Computed values

crystal, space group, theory, remark, mean bond length between the Mn site and its 4 nearest neighbours [angstrom]
α-sodium manganese(III) oxide, "C2/m, monoclinic", DFT-PBE, not the ground state, 1.930